Calculated properties

Within r2SCAN+rVV10, Tl2MoS4 in Pnma is found to have a computed energy gap of 1.84 eV.
ZnAlBS4 in I-4 was studied in DD-r2SCANH with spin-orbit coupling, where its DD-r²SCANH direct–fundamental gap difference E_g,dir − E_g equals 0.03 eV.
RbK3O in Pmma was studied in DFT (PBEsol), where its volume equals 52.8 Å³ per atom.
Within r2SCAN+rVV10, sodium selenite (Na2SeO3) in P21/c is found to have a magnetic moment of 0.00 μB per atom.
Within HSE06 with spin-orbit coupling where it matters, over all directions, SiP in P-3m1 is found to have an electron effective mass m* of 0.39 m0.
bismuth arsenate (BiAsO4) in I41/a (temperature: 300) was studied in Boltzmann equation in r2SCAN, where its average lattice thermal conductivity at 300 K from the Boltzmann transport equation with r2SCAN equals 2.60 W/m·K, its lattice thermal conductivity along the least conductive direction at 300 K (BTE, r2SCAN) equals 2.00 W/m·K, its max-to-min anisotropy ratio of the phonon thermal conductivity at 300 K from r²SCAN BTE calculations equals 1.45, its r2SCAN BTE mode-averaged phonon linewidth normalized by frequency at 300 K equals 2.59 % and its coherence fraction κ_C/(κ_P + κ_C) at 300 K from r2SCAN BTE calculations equals 12.60 %.
Within r2SCAN meta-GGA, Fe2Al3Te2 in P2/m is found to have a shear modulus of 20 GPa and a Young's modulus E of 49 GPa.
Within HSE06+D3, BiSiSe3 in R-3 is found to have a computed energy gap of 1.14 eV.
Ca2Hg11Pb5 in P3m1 was studied in PBEsol with the coupling to phonons, where its Sommerfeld constant γ equals 34.25 mJ/(mol K²).
CuMg(SO4)2 in P21/c was studied in r2SCAN+U (remark: without scattering by spins), where its r2SCAN+U phonon thermal conductivity in the a direction at 300 K from Boltzmann transport theory equals 3.77 W/m·K, its b-axis lattice thermal conductivity κ_l at T = 300 K from Boltzmann transport theory at the r²SCAN+U level equals 4.56 W/m·K, its κ_ph ∥ c (300 K, BTE, r2SCAN with Hubbard U) equals 4.39 W/m·K, its lattice thermal conductivity along the most conductive direction at 300 K (BTE, r2SCAN+U) equals 4.56 W/m·K and its average lattice thermal conductivity of the isotopically pure crystal at 300 K (BTE, r2SCAN+U) equals 3.99 W/m·K.
InAlO3 in P63/mmc was studied in G0W0@r2SCAN, before the exciton, where its computed G0W0 band gap without excitonic effects equals 4.77 eV.
Within HSE06 hybrid DFT, La4Si3 in I-43d is found to have a magnetic moment of 0.00 μB per atom.